First-principles data

Q: What does DFT-r2SCAN give for near-interfacial interstitial C in a stack of nitrided SiO2 on the polar faces of 4H-SiC (5.9 Å into the 4H-SiC from interface 1, the Si face, (0001), of 4H-SiC against nitrided SiO2, bonded to 1 C + 2 Si at charge +2, bonded to 1 C + 3 Si at charge -2) (remark: one site in one model; shallow levels aren't counted; its rebonding leaves an atom further out short of a bond)?
A: The thermodynamically stable charge state with E_F at the 4H-SiC valence band maximum is 2 e and the stable charge q for a Fermi energy at the 4H-SiC conduction-band edge is -2 e.